Computed values

Within DFT (r2SCAN), an O atom (bonded to 2 In and 2 Zn; 3.23 Å from the defect) at an O vacancy (charge +2; the missing O was bonded to 2 In and 1 Zn; nearest metals In at 2.2 Å, Zn at 2.5 Å, Ga at 2.9 Å, In at 3.4 Å and Zn at 3.5 Å) in a-InGaZnO₄ obtained at a quenching rate of 3 K ps⁻¹ (remark: not checked against measurements; a learned potential made the glass; without the cell's charged background, about 0.2 eV higher per unit of positive charge; with the core hole its sign may differ) is found to have an initial-state O 1s binding-energy shift (relative to its element's mean in the defect-free film) of 0.72 eV and an initial-state O 1s binding-energy shift (relative to the same atom without the defect) of 0.38 eV.